{"formula": "Mg4RhIrGe2", "sg": "P-6m2", "xc": "r²SCAN", "remark": "metallic, and in good metals electrons carry most of the heat", "electronic thermal conductivity LσT at 300 K (Wiedemann–Franz) [W/m·K]": 61, "bulk/shear modulus ratio": 1.71, "longitudinal wave velocity [km s⁻¹]": 5.35, "shear sound velocity [km s⁻¹]": 3.07, "mean sound speed [km s⁻¹]": 3.41, "Debye temperature [K]": 392, "minimum phonon thermal conductivity [W/m·K]": 0.96}
{"formula": "SrAgIn2Sn", "sg": "I4mm", "xc": "r²SCAN", "remark": "metallic, and in good metals electrons carry most of the heat", "electronic thermal conductivity LσT at 300 K (Wiedemann–Franz) [W/m·K]": 46, "bulk/shear modulus ratio": 2.12, "longitudinal wave velocity [km s⁻¹]": 3.48, "shear sound velocity [km s⁻¹]": 1.87, "mean sound speed [km s⁻¹]": 2.09, "Debye temperature [K]": 207, "minimum phonon thermal conductivity [W/m·K]": 0.45}
{"formula": "Hf6CO", "sg": "P-31c", "xc": "r²SCAN", "remark": "metallic, and in good metals electrons carry most of the heat", "electronic thermal conductivity LσT at 300 K (Wiedemann–Franz) [W/m·K]": 12, "bulk/shear modulus ratio": 1.80, "longitudinal wave velocity [km s⁻¹]": 4.52, "shear sound velocity [km s⁻¹]": 2.55, "mean sound speed [km s⁻¹]": 2.84, "Debye temperature [K]": 325, "minimum phonon thermal conductivity [W/m·K]": 0.79}
{"formula": "Rh2TiAl", "sg": "I4/mmm", "xc": "r²SCAN", "remark": "metallic, and in good metals electrons carry most of the heat", "κe at 300 K (Wiedemann–Franz, PBEsol) [W/m·K]": 26, "bulk/shear modulus ratio": 2.17, "longitudinal wave velocity [km s⁻¹]": 6.46, "shear sound velocity [km s⁻¹]": 3.45, "mean sound speed [km s⁻¹]": 3.86, "Debye temperature [K]": 476, "minimum phonon thermal conductivity [W/m·K]": 1.3}